DFT results

1. clean ruthenium (0001) surface, bis(acetylacetonato)dioxomolybdenum adsorbed, 1.57 nm² surface unit cell, gas-phase pressure of 10 Pa: transition-state theory on rev-vdW-DF2//r²SCAN+rVV10 (remark: this method missed its lab check on desorption; a bond of the adsorbed molecule is much longer than in the gas) log₁₀ of the equilibrium fractional surface coverage of the undissociated molecule at 250 °C, reactions excluded 0.0